Computed values

According to GGA-PBEsol, a neutral Al vacancy in InAlO3 (P63/mmc) (30-atom cell) has a theoretical widest DOS gap near the Fermi level E_F of 2.216 eV and a theoretical HOMO-LUMO gap of 0.000 eV.
At the PBE+D3 level, Ga3PAs2 (No. 156) shows a theoretical widest DOS gap near the Fermi level E_F of 0.794 eV and a theoretical HOMO-LUMO gap of 0.794 eV.